First-principles data

Q: What does PBEsol ΔSCF on r²SCAN+rVV10 geometries give for a surface Si atom (bonded to 4 O, and to C of the adsorbate; 1.5 Å below the adsorbate-free surface's top heavy atom) beside intact adsorbed 1,3-dimethylimidazol-2-ylidene on surface of dried amorphous SiO2, with exposed Si atoms under strain and 1.4 free OH per square nanometre (adsorbed at an areal density of 0.69/nm²) (remark: its lab check passed, but had no case like this; one small patch, and a learned potential made the glass; the surface is metastable, as it has a lower form)?
A: The core-level Si 2p3/2 binding energy (from the vacuum level of the adsorbate-free surface, calibrated to one measured line) is 108.45 eV and the core-level Si 2p3/2 binding-energy shift (relative to the substrate's own line) is -0.12 eV.

Task: estimate the LC-ωPBE-D3(BJ)/SMD//B3LYP-D4 result for H2O2-mediated oxidation of the silicon model compound Si(SiH3)3–H at the Si–H bond in aqueous solution (3 extra explicit H2O, [etchant] = 1 M, multistep oxidation pathway) (remark: this method missed its lab check; the change with temperature is unreliable).
Answer: log10 of the Eyring rate per bond in s⁻¹ (80 °C, 1 mol/L of etchant) -14.2

Q: What does r²SCAN+rVV10 give for the reaction O-H* + MoOF4 → O-MoF4(OH)* on OH-terminated wz-CoO(0001), 5.7 bridge-bonded OH per nm², a model for cobalt's native oxide (surface cell area 1.40 nm²) (remark: not checked against measurements; its electronic state is in doubt; other bonds change too)?
A: The reaction energy (from the separated reactants to the adsorbed products, with the surface annealed) is -2.36 eV.

Q: What does r²SCAN+rVV10 on r²SCAN geometries give for one impact of a neutral 25 eV Ar atom on bare (110) face of Mo (incident along the normal, on a line that passes 0.87 Å from Mo at the top and 0.84 Å from Mo 2.1 Å below the top, slab at 0 K, at the moment of the greatest force on the projectile) (remark: not checked against measurements; one trajectory, not a mean)?
A: The potential energy (relative to the slab at rest and the projectile far away) is 14.49 eV.

Q: What does r2SCAN give for a Ga atom (bonded to 4 O; 3.54 Å from the defect) at an O vacancy holding one H (charge -1; as H on metal; the missing O was bonded to 1 In, 1 Ga and 2 Zn; nearest metals Zn at 1.9 Å, Ga at 1.9 Å, In at 2.3 Å, Zn at 2.4 Å and Ga at 3.5 Å) in InGaZnO4 in a low-density amorphous state at 5.53 g/cm³ (remark: not checked against measurements; a learned potential made the glass; it may ionize in a larger cell; metals trap two of the electrons, and in HSE06 such forms are almost never as stable as charge +1; without the cell's charged background, about 0.2 eV higher per unit of positive charge; with the core hole its sign may differ)?
A: The initial-state Ga 1s binding-energy shift (relative to its element's mean in the defect-free film) is -0.14 eV and the initial-state Ga 1s binding-energy shift (relative to the same atom without the defect) is 0.08 eV.

Task: estimate the CCSD(T)//ωB97X-D3(BJ) result for the gas-phase dissociative ionization e⁻ + SH(NEt2) → S(NEt2) + H⁺ + 2 e⁻ (remark: not checked against measurements).
Answer: thermochemical threshold energy at 0 K 16.52 eV

Task: estimate the r²SCAN on HSE06 geometries result for Al replacing Hf (Al_Hf) in monoclinic HfO2 (P21/c) (charge 0, spin 1/2, about C1 symmetry, nucleus: Hf with 7 O at 2.04 to 2.29 Å, 2.29 Å from the atom with the most spin) (remark: a lower, rearranged state exists).
Answer: net spin on the atom (in its Voronoi cell) -0.011 electrons

Q: What does PBEsol ΔSCF on HSE06 geometries give for an O atom (bonded to 3 Al at 1.76 to 1.79 Å; 1.4 Å into the amorphous Al2O3 from the interface) in a stack of amorphous Al2O3/amorphous In3GaZn2O8 heterostructure (remark: atoms' shifts narrowly missed their lab check; one small model of the interface; includes this model's interface dipole)?
A: The core-level O 1s binding-energy shift (relative to the mean line inside the amorphous In3GaZn2O8) is 1.54 eV, the initial-state part of the O 1s shift (relative to the mean line inside the amorphous In3GaZn2O8) is 0.02 eV and the final-state (screening) part of the O 1s shift (relative to the mean line inside the amorphous In3GaZn2O8) is 1.52 eV.

Q: What does PBEsol on r²SCAN geometries give for Cu_Ru at the unstable stacking fault along the 1/3[1-100] slip path on (0001) in Ru (P63/mmc) (remark: not checked against measurements; the reference site may not be converged)?
A: The segregation energy (on the site nearest the fault plane, negative if bound) is -0.508 eV.

Q: What does detailed balance with unit sticking on optB88-vdW//rev-vdW-DF2 give for SiH2Cl2 adsorbed on Ni/Si-terminated NiSi(111) (remark: the same calculation in rev-vdW-DF2 missed its lab check on binding energies)?
A: The log10 of the desorption rate constant in s⁻¹ (200 °C) is 11.0, the log10 of the desorption rate constant in s⁻¹ (300 °C) is 11.7 and the log10 of the desorption rate constant in s⁻¹ (400 °C) is 12.2.

Q: What does LAK + Boltzmann transport with a constant mean free path give for B1 HfC (r2SCAN-relaxed structure) (remark: not checked against measurements)?
A: The transverse orbital magnetoresistance Δρ/ρ (averaged over three axes, with field times mean free path at 100 T nm) is 1.2 %, the transverse orbital magnetoresistance Δρ/ρ (averaged over three axes, with field times mean free path at 1000 T nm) is 55 %, the longitudinal orbital magnetoresistance Δρ/ρ (averaged over three axes, with field times mean free path at 100 T nm) is 0.092 % and the longitudinal orbital magnetoresistance Δρ/ρ (averaged over three axes, with field times mean free path at 1000 T nm) is 1.9 %.

Q: What does r²SCAN-D4//ωB97X-D3(BJ) give for the gas-phase dissociative ionization e⁻ + InMeCl2 → InMeCl + Cl⁺ + 2 e⁻ (remark: not checked against measurements)?
A: The thermochemical threshold energy at 0 K is 16.90 eV.

Task: estimate the rev-vdW-DF2 result for SiH3(NEt2) adsorbed on bare C54-TiSi2(001) (not dissociated, surface concentration 0.64E14 cm-2) (remark: not checked against measurements; the thin slab distorts; the surface is metastable, as it has a lower form; a bond of the surface opens).
Answer: adsorption energy (negative if bound) -1.47 eV

Q: What does HSE06 ΔSCF on r²SCAN geometries give for Ge on Zr's site next to interstitial O in monoclinic ZrO2 (P21/c) (charge 0, on the O site with 4 Zr at 2.15 to 2.27 Å, atom: Ge with 5 O at 1.82 to 1.93 Å, part of the defect) (remark: such values missed their lab check)?
A: The core-level Ge 2p binding-energy shift (relative to Ge on Zr's site at charge 0) is 0.03 eV.

Q: What does r²SCAN+rVV10 give for a rutile-based superlattice of TiO2 and SnO2 layered parallel to the (001) plane (1 and 1 cation planes in turn, stress-free, space group Cmm2) (remark: not checked against measurements)?
A: The mean bond length of Sn is 2.051 Å, the shortest bond of Sn is 2.040 Å, the effective coordination number of Sn is 6, the largest displacement of Sn from its ideal site is 0.00 Å, the mean bond length of Ti is 1.957 Å and the shortest bond of Ti is 1.893 Å.

Q: What does ωB97M-V/SMD//B3LYP-D4 give for the fourth intermediate in the aqueous cleavage of the Si-N bond of Si(NH2)2-NH in the ring Si(NH2)2NH(SiH2NH)2 (a cluster model of silicon nitride) by acid hydrolysis with H3O⁺ (3 further explicit waters, etchant at 1 mol/L, associative path; at this point: adduct)?
A: The Si-N Wiberg bond order (bond to the leaving group) is 0.50, the intrinsic atomic orbital charge on the central Si is 1.75 e, the intrinsic atomic orbital charge on the leaving N is -0.97 e and the Si-O Wiberg bond order (new bond) is 0.80.

Task: estimate the r2SCAN result for a Ga atom (bonded to 4 O; 3.84 Å from the defect) at an O vacancy holding one H (charge +1; as H on metal; the missing O was bonded to 1 In and 2 Ga; nearest metals Ga at 1.8 Å, In at 2.2 Å, Ga at 2.3 Å, Ga at 3.4 Å and Ga at 3.7 Å) in indium gallium oxide (amorphous, 1 In per 5 Ga) (remark: not checked against measurements; a learned potential made the glass; without the cell's charged background, about 0.2 eV higher per unit of positive charge; with the core hole its sign may differ).
Answer: initial-state Ga 1s binding-energy shift (relative to its element's mean in the defect-free film) -0.15 eV and initial-state Ga 1s binding-energy shift (relative to the same atom without the defect) 0.09 eV

Task: estimate the optB88-vdW//rev-vdW-DF2 result for Rh(Me-amd)(CO) adsorbed on Si-terminated MnP-type RhSi(011) (axes b < a < c) (Me-amd: N,N'-dimethylacetamidinate) (remark: the same calculation in rev-vdW-DF2 missed its lab check).
Answer: formation energy (against Rh(s), CH4(g), NH3(g), H2O(g) and H2(g)) 3.68 eV

Q: What does rev-vdW-DF2 give for the reaction AlH2Cl* → AlHCl* + H* on Al-terminated Al3Ti(110) (remark: this method missed its lab check)?
A: The activation barrier from the adsorbed reactant is 0.40 eV and the energy of the transition state relative to the gas-phase reactant is -1.49 eV.

Q: What does r²SCAN+rVV10 give for a 4-layer-thick MoS2 sheet with an AbA-BcB-CaC-AbA stacking arrangement (anions in capital letters, lowest plane first, gate-doped equally from both sides, carrier distribution at 300 K, atoms not allowed to move) (remark: not checked against measurements)?
A: The share of the carriers on layer 1 from the bottom with 0.3×10¹³ electrons per cm² is 0.65, the share of the carriers on layer 2 from the bottom with 0.3×10¹³ electrons per cm² is 0.23, the share of the carriers on layer 3 from the bottom with 0.3×10¹³ electrons per cm² is 0.09, the share of the carriers on layer 4 from the bottom with 0.3×10¹³ electrons per cm² is 0.03, the share of the carriers on layer 1 from the bottom with 1×10¹³ electrons per cm² is 0.52 and the share of the carriers on layer 2 from the bottom with 1×10¹³ electrons per cm² is 0.21.

Task: estimate the HISS result for interstitial H in amorphous Ga-Zn oxide (Ga:Zn = 1:5) (mean over samples) (remark: a learned potential made the glass; not checked against measurements; some of its traps are shallow in r2SCAN, and may ionise in a larger cell).
Answer: transition level below conduction band (+1/-1, between each charge's most stable site) -0.20 eV

Q: What does ωB97M-V//ωB97X-D3(BJ) give for SnCl(OH)2⁻(g) → SnCl(OH)(g) + OH⁻(g) (remark: not checked against measurements)?
A: The dissociation energy at 0 K is 3.50 eV.

Q: What does B2GP-PLYP-D3(BJ)//ωB97X-D3(BJ) give for gaseous NbOF (name: fluorooxoniobium) (remark: not checked against measurements; a ground state's spin is unsure)?
A: The adiabatic electron affinity is 1.34 eV and the anion vertical detachment energy is 1.52 eV.

Q: What does r²SCAN+rVV10 give for the band of the O-H stretch of hydrogen-bonded OH bonded to two Al and Mo (the lower in wavenumber of 2 such; one mode per cell) at the reacting site after the step O-H* + MoOCl4 → O-MoOCl3* + HCl on hydroxyl-terminated α-Al2O3(0001) (15.3 μ-OH/nm²) (1.4 nm² surface cell) (remark: not checked against measurements; the product may have lower forms)?
A: The infrared intensity (per cell, field normal to the surface) is 2.8 km/mol.